Simulation summary

| Formula | Symmetry | System | measured | Theory | Remark | Result |
|---|---|---|---|---|---|---|
| SnGe2SiO8 | Immm, No. 71 | - | - | GGA-PBEsol | - | static dielectric constant ε0 27 |
| NiPd2CoFe2 | P4mm, No. 99 | - | - | HSE06 hybrid DFT | - | net magnetization 1.7 μB/atom |
| ZrOHI | R-3m, No. 166 | - | - | HSE06+D3(BJ) | - | lowest Γ-point phonon frequency excluding acoustic modes (imaginary reported as negative) 62.18 cm^-1 |
| K4Pt2S2TeSe | Cm | - | - | HSE06 hybrid DFT | - | calculated bandgap 2.0 eV |
| Nb4Ti | Fmmm, No. 69 | - | - | GGA-PBEsol | - | density of states within about 0.4 eV of the Fermi energy 1.446 states/eV per atom |
| Ni3Ga | Pm-3m | - | - | HSE06 hybrid DFT | doubtful | mean atomic volume 11 A^3/atom |
| Bi4SnSe7 | P-3m1, No. 164 | - | Bi4SnSe7 (trigonal): density = 7.324 g/cm³ (calculated from X-ray cell) | r2SCAN+rVV10 | - | ρ_calc 7.283 g/cm^3; average distance from each atom to its closest neighbor 2.903 Å; a-axis length 4.157 Å; lattice parameter c 22.96 Å; average Bi-site bond length (6 nearest neighbors) 2.970 Å |
| ScSF | Pnma, No. 62 | - | - | DD-r2SCANH | - | calculated bandgap 3.6 eV |
| tungsten(VI) sulfide | P4/ncc, No. 130 | - | - | HSE06 hybrid DFT | doubtful: it relaxed to a cell whose proportions differ from the given one's by over 8% | Γ-point frequency of the computational cell's topmost phonon branch 568.4 cm^-1 |
| L12 SnNi3 | Pm-3m, No. 221 | +1.5% equibiaxial strain in (001) | - | GGA-PBEsol | without LO-TO splitting | highest optical phonon frequency at Γ 260 cm^-1 |
| Mn2V | I4/mmm, No. 139 | - | - | GGA-PBEsol | - | mean atomic volume 11 A^3/atom |
| Al2In3As3Sb2 | R3m, No. 160 | - | - | PET-OMat-S+D3(BJ) (machine-learned potential) | - | mean atomic volume 29 A^3/atom |